Calculated properties

crystal  system  theory  remark  initial-state O 1s core-level binding energy shift relative to the O average in the defect-free film [eV]  initial-state contribution to the O 1s binding energy shift, referenced to the same atom with no defect present [eV]
low-density a-InGaZnO4 (ρ = 5.24 g/cm³)  O atom (bonded to 2 In and 1 Ga; 3.70 Å from the defect) at interstitial H (charge +1; as a hydroxyl; nearest metals Ga at 2.4 Å, Zn at 2.4 Å, In at 3.1 Å, Ga at 3.3 Å and Ga at 3.3 Å)  r2SCAN  not checked against measurements; a learned potential made the glass; without the cell's charged background, about 0.2 eV higher per unit of positive charge; with the core hole its sign may differ  -0.19  0.30